DFT results

Crystal  Space group  System  Theory  Remark  Result
clean Si(001)-(2×1) apart from the reaction site  -  reaction PH2* → PH* + H* (decomposition of an adsorbed fragment; the group's H moves to a surface Si atom that is two bonds from its site, and its P atom bonds to a surface Si atom that is two bonds from its site) at the two atoms of one dimer (Si-PH2 and Si-H), 2.36 nm² cell  rev-vdW-DF2//r²SCAN+rVV10  r2SCAN+rVV10 missed its lab check on barriers; a bare dimer is flat rather than buckled in some state; a spin crossing wasn't calculated; its electronic state is in doubt  reverse barrier 1.31 eV
H at the (10-13)[1-210] symmetric tilt grain boundary in hcp Ru  -  interstitial, 4.5 solute atoms per nm²  LAK + Landauer transport  the same calculation in r2SCAN missed its lab check on pure metals' clean boundaries; may not be converged  increase in resistance-area product over the clean boundary 0.027 fΩ m²; resistance–area product (RA) 0.345 fΩ m²; mean electron reflection probability 37.8 %; area-normalized Landauer conductance 1.096 ×10¹⁵ S/m²
amorphous SiO₂ with 4.1×10¹⁴ OH/cm²  -  reaction O-[C4H12NSi]* + Hf(MeCp)2Me2 → O-Hf(MeCp)2Me* + [C4H12NSi]Me (Hf(MeCp)2Me2 = dimethylbis(methylcyclopentadienyl)hafnium) at a full inhibitor layer of bis(dimethylamino)dimethylsilane (bound by SiMe2(NMe2)2 + H* → SiC4H12N* + C2H7N; 2.1 per nm²), 1.45 nm² cell, gas at 10 Pa  transition-state theory on ωB97M-V//r²SCAN+rVV10  not checked against measurements; a higher saddle may lie on the way; from a constrained structure, not a true saddle; one patch of a glass that a learned potential made; the slab has a lower form; with estimated vibrations  log10 of the surface reaction rate constant relative to the adsorbed state, k in s⁻¹, T = 250 °C -15.5
gaseous Ir(iPr-amd)(CO)  -  name: carbonyl(N,N'-diisopropylacetamidinato)iridium  binary-encounter-Bethe (BEB) theory on Hartree-Fock orbitals with an ωB97M-V threshold  not checked against measurements; Hartree-Fock's electronic state may differ from DFT's  total ionization cross section at an incident electron energy of 50 eV 30.9 Å²; total ionization cross section at an incident electron energy of 70 eV 33.1 Å²; total ionization cross section at an incident electron energy of 100 eV 32.6 Å²; total ionization cross section at an incident electron energy of 200 eV 26.3 Å²; total ionization cross section at an incident electron energy of 500 eV 15.6 Å²; total ionization cross section at an incident electron energy of 1000 eV 9.52 Å²
a free-standing (010) film of 6 cation layers cut from polar orthorhombic (Pca21) Hf0.5Zr0.5O2  -  polar axis c, Hf and Zr in alternate planes, with 2 HF taken up on each face per 27 Å² cell  r²SCAN+rVV10  not checked against measurements  relative polar displacement (film center/bulk, along P_bulk) 108 %; in-plane polar displacement of cations relative to anions at the film centre (magnitude) 0.310 Å; mid-film cation–anion polar displacement (out-of-plane magnitude) 0.000 Å
amorphous Al₂O₃ with 7.2×10¹⁴ OH/cm²  -  reaction O-H* + MoCl5 → O-MoCl4* + HCl at a full inhibitor layer of hexanethiol (bound by HexSH + OH* → C6H13S* + H2O; 4.5 per nm²), less one molecule per cell,, 1.11 nm² cell  optB88-vdW//r²SCAN+rVV10  not checked against measurements; one patch of a glass that a learned potential made; the slab has a lower form  saddle-point energy relative to the isolated reactants 0.52 eV; activation barrier from the adsorbed state 1.57 eV; shift of the transition-state energy by the inhibitor, inhibited less uninhibited surface, each at its best site 1.75 eV; energy change of reaction from isolated reactants to adsorbed products -0.48 eV; reaction energy between isolated reactants and isolated products -0.11 eV
Pd₂CaSi₂  I4/mmm, no. 139  r2SCAN structure  r²SCAN + spin-orbit coupling  -  Fermi velocity averaged over the Fermi surface 6.40 ×10⁵ m/s
decomposition of adsorbed CH₃NCH to adsorbed CH₃N and adsorbed CH on the W(110) surface  -  -  r²SCAN+rVV10//rev-vdW-DF2  not checked against measurements  ΔE_rxn (species adsorbed separately) -1.36 eV
Ge(110) covered with hydrogen except at the reacting site  -  band of the twist of SiH2 bonded to Ge and Si (mixed with the rock of SiH3 bonded to Si; one mode per cell) at the reacting site after the step Si2H6(g) → Si2H5* + H* (at two bonded surface atoms (bare Ge and bare Ge)), 1.4 nm² cell  DFT-PBEsol  the product may have lower forms  vibrational frequency in the harmonic approximation 657 cm-1
amorphous In-Ga-Zn-O (In:Ga:Zn = 3:1:2)  -  Zn atom (bonded to 4 O; 3.94 Å from the defect) at interstitial H (charge -1; as a hydroxyl; nearest metals Ga at 2.3 Å, In at 2.7 Å, In at 2.7 Å, Zn at 3.1 Å and In at 3.2 Å)  DFT-r2SCAN  such values missed their lab check; a learned potential made the glass; metals trap two of the electrons, and in HSE06 such forms are almost never as stable as charge +1; includes a lasting rearrangement of the glass; the sign means little, as η is near 1  QCC C_Q for Zn-67 20.4 MHz; electric field gradient asymmetry parameter 0.91
Ba-substituted m-phase ZrO₂ (P21/c) with a Ba cation fraction of 3.12% and a compensating O-vacancy fraction of 1.56%  -  stress-free, one quasi-random Zr31BaO63 cell  DFT-PBEsol  not checked against measurements  minimum pseudocubic lattice parameter 5.128 Å; middle pseudocubic lattice parameter 5.238 Å; longest pseudocubic axis 5.300 Å
free-standing monolayer 2H-MoTe₂ with V replacing Mo beside a missing Te atom  -  -  dielectric-dependent range-separated hybrid r²SCAN  such values missed their lab check  (+/0) level relative to the valence band maximum 0.21 eV; (+/0) level's depth below the conduction band minimum 1.70 eV; (+1/0) charge transition level relative to the vacuum level -5.19 eV; (0/-) level relative to the valence band maximum 0.99 eV; (0/-) level's depth below the conduction band minimum 0.91 eV; (0/-1) charge transition level relative to the vacuum level -4.41 eV
amorphous In-Ga oxide (In:Ga = 1:1)  -  In atom (neighbours O at 2.04, 2.07, 2.11, 2.15 and 2.31 Å; nearest metal Ga at 3.03 Å; 5.08 Å from the defect) at an O vacancy (charge +1; the missing O was bonded to 2 In and 1 Ga; nearest metals In at 2.0 Å, In at 3.0 Å, Ga at 3.1 Å, Ga at 3.2 Å and Ga at 3.3 Å)  HSE06 on r²SCAN geometries  not checked against measurements; a learned potential made the glass; this method's Ga and In couplings were 30 to 70% too small in two measured radicals; the isotropic part lacks core polarization; this form is never the stable one in HSE06  isotropic part of the ¹¹⁵In hyperfine tensor 109 MHz; A_min(¹¹⁵In) (hyperfine principal value of smallest magnitude) 106 MHz; principal hyperfine parameter A_ii of ¹¹⁵In (second largest in magnitude) 107 MHz; principal value of A(¹¹⁵In) with the largest magnitude 116 MHz
Ni(CH2CHCH2)Cp adsorbed on Ni/Si-terminated NiSi(111) precovered with 13.0 Si per nm²  -  1.16 nm² cell  rev-vdW-DF2  this method missed its lab check on clean surfaces; it binds differently on the clean surface  adsorption energy penalty vs. the clean surface (positive = weaker binding) 1.27 eV
reaction of [Ge(OH)₆]²⁻ with C₃H₄O₄ in water to give [Ge(C₃H₂O₄)(OH)₄]²⁻ plus 2 H₂O  -  ligand, in any protonation state: malonate  PBE0-D3(BJ)/SMD//B3LYP-D4 with no outer waters  not checked against measurements, and ωB97M-V/SMD's mean absolute error on binding constants is 8.1 log units  log K at 25 °C 22.2
porous organosilicate glass (SiCOH) with two methyl groups to three Si (modelled as Si27C18O45H54)  -  reaction Si-CH3 + H2O → Si-OH + CH4 of one molecule with one Si-CH3 bond, at one 1.84 Å bond picked as typical, with the attacked Si bonded to 3 O and 1 C, and the leaving C to 3 H and 1 Si at angles of 111°, 111° and 111° to the bond  rev-vdW-DF2 on r²SCAN+rVV10 geometries  not checked against measurements; the glass is a bond-switching model  energy of the pre-reaction complex relative to the gas-phase molecule and the bare glass -0.40 eV
Nb (columbium)  Im-3m, no. 229  Al solute–vacancy exchange jump into a neighboring Nb site, 2.86 Å jump with fractional vector 0.5, 0.5, 0.5  PBEsol + a wind-force scattering model  the same calculation in r2SCAN missed its lab check; its sign is often wrong in transition metals  electromigration wind-force coefficient K, Z*_wind × ρ, with j parallel to the jump vector (negative = force in the direction of electron flow) 63 micro-ohm cm
O₂ as a molecular interstitial in an amorphous oxide with cation composition In:Zn = 5:1  -  at a site beside a void where it rests at charge 0 as a triplet O2 molecule, with O bonded to no metal, and O bonded to In at 2.46 Å, Fermi level at the conduction band minimum, against O2 gas  HSE06 (relaxed in HSE06)  a learned potential made the glass; not checked against measurements, and a related check on crystals missed; without dispersion; one site in one model  defect formation energy, q = 0 0.97 eV; defect formation energy, q = -1 0.42 eV; defect formation energy, q = -2 0.40 eV
α-quartz GeO2  P3121  vacancy of Ge, charge 0, atom: Ge with 4 O at 1.73 to 1.82 Å, 1.7 Å from the defect  DFT-r2SCAN  -  net Bader charge on Ge in the ground state 2.48 e; shift in the QTAIM atomic charge of Ge from its value in the defect-free crystal -0.04 e
amorphous In-Ga-Zn-O (In:Ga:Zn = 1:3:6)  -  O atom (neighbours Zn at 1.97 Å (which has 4 O), Zn at 2.00 Å (4 O), In at 2.03 Å (5 O); 2.81 Å from the defect) at an O vacancy (charge 0; the missing O was bonded to 1 In, 2 Ga and 1 Zn; nearest metals Ga at 1.6 Å, Ga at 1.7 Å, Zn at 1.8 Å, In at 2.8 Å and Ga at 3.2 Å)  r²SCAN with a full core hole  such values missed their lab check; a learned potential made the glass  O K-edge XANES onset shift (same atom, with defect minus without) -0.40 eV; O K-edge absorption centroid shift relative to the same atom without the defect -0.24 eV
gas-phase dissociative ionization e⁻ + Sb(OEt) → Sb⁺ + OEt + 2 e⁻  -  -  PBE0-D3(BJ)//ωB97X-D3(BJ)  not checked against measurements; an atom's spin-orbit lowering may be too small; a structure keeps a stray imaginary mode  0 K thermochemical threshold energy 11.11 eV
6-cation-layer rutile (P42/mnm) TiO₂(100) slab in vacuum  -  2×2 cell, with 2 × (O added as a peroxide) on each face per 54 Å² cell  LDA on r²SCAN+rVV10 geometries  not checked against measurements; these methods wrongly put other TiO2 phases below rutile  energy relative to bulk rutile (P42/mnm) and isolated O₂ at 0 K 295.6 meV per cation
amorphous InGaZnO4  -  O atom (bonded to 1 In, 1 Ga and 2 Zn; 3.32 Å from the defect) at an O vacancy holding one H (charge -1; as H on metal; the missing O was bonded to 3 In and 1 Zn; nearest metals Zn at 1.6 Å, In at 1.9 Å, In at 2.4 Å, In at 2.4 Å and Ga at 3.5 Å)  DFT-r2SCAN  such values missed their lab check; a learned potential made the glass; metals trap two of the electrons, and in HSE06 such forms are almost never as stable as charge +1  C_Q(¹⁷O) 2.15 MHz; electric field gradient asymmetry parameter 0.58
potassium interstitial in hydrogenated SiCN glass, 21 at.% hydrogen  -  charge 0, mean over cells  DD-PBE0 on r²SCAN geometries  not checked against measurements; the glass is a bond-switching model; charge or spin leaves the guest in some cells; the guest binds to a flaw of the glass in some cells; a lower path may be missing  diffusion barrier for 10 Å of travel starting at the global-minimum site 2.73 eV
adsorbate-free Cu (111) facet  -  surface Cu atom (bonded to 9 Cu, and to O of the adsorbate; 0.1 Å above the adsorbate-free surface's top heavy atom; one of 6 alike) beside intact adsorbed RuO4, coverage 1.14 per nm²  r²SCAN ΔSCF on r²SCAN+rVV10 geometries  its lab check passed, but had no case like this  Cu 2p3/2 binding energy (referenced to the Fermi level, calibrated to one measured line) 932.40 eV; ΔBE(Cu 2p3/2) vs. the substrate peak -0.40 eV; Cu 2p3/2 initial-state shift vs. the substrate line -0.37 eV; final-state contribution to the Cu 2p3/2 core-level shift relative to the substrate peak -0.03 eV
Pb₂ZrTiO₆ (lead zirconate titanate 50/50)  R3m, no. 160  Ru interstitial (Ruᵢ)  r²SCAN with HSE06 band edges  a lower state may be missing; such peaks were too low in GaN  vertical emission energy for radiative hole capture by the +1 state 1.61 eV
initially bare InP(110), after adsorbing 12.2 Cl per nm²  -  removal of one surface atom as InCl3(g), 1.47 nm² cell  r²SCAN+rVV10  not checked against measurements; a rebuilt layer, which a real surface needn't reach; an upper bound  removal energy of the most easily removed site found, with surface species providing any ligands 1.88 eV
adsorbed iron cluster of 3 atoms on single-layer MoS₂  -  lowest form found, unreacted with the surface  DFT-PBEsol  the same calculation in r2SCAN+rVV10 missed its lab check; rests on an intact structure that is metastable against reacting with the surface; a cluster changed between flat and heaped in this method  binding energy per atom relative to isolated adatoms (positive = bound) 0.45 eV; E_(N−1) + E_1 − E_N (adsorbed clusters and isolated adatom) 0.72 eV; energy per atom relative to the bulk metal 2.33 eV; cluster binding energy per atom with respect to atoms in vacuum (> 0 if bound) 3.33 eV
N in place of one Si atom 2.6 Å below the Si-terminated MnP-type RhSi(011) surface  -  axes b < a < c, N relaxes off the site  r²SCAN+rVV10 on rescaled rev-vdW-DF2 geometries  the same calculation in rev-vdW-DF2 missed its lab check on pure metals; a whole plane shifted sideways, so it may depend on the slab's size  substitution energy E_sub with NH₃ gas minus 3/2 H₂ as the N reservoir and solid Si as the Si reservoir 4.78 eV; energy of the impurity at this site relative to the same kind of site 4.2 Å deep (negative means more stable here) -0.03 eV
gaseous Ta(SiMe3)Cl4  -  name: tetrachloro(trimethylsilyl)tantalum  ωB97X-D3(BJ)  -  largest Cl–Ta–Si bond angle 114 °
decomposition of chemisorbed or physisorbed CH₂N to surface-bound CH₂ and N on Al/Rh-terminated RhAl(110)  -  -  r²SCAN+rVV10//rev-vdW-DF2  the same calculation in rev-vdW-DF2 missed its lab check  activation barrier relative to the adsorbed reactant 2.29 eV
aluminum replacing one silicon atom in the outermost layer of the (0001) surface of Ti₅Si₃ terminated by silicon and titanium  -  -  r²SCAN+rVV10 on rescaled rev-vdW-DF2 geometries  the same calculation in rev-vdW-DF2 missed its lab check on pure metals; the slab may have a lower magnetic state  formation energy of substitutional Al on the Si site (referenced to the elemental solids) 1.39 eV; energy of the impurity at this site relative to the same kind of site 5.1 Å deep (negative means more stable here) 0.03 eV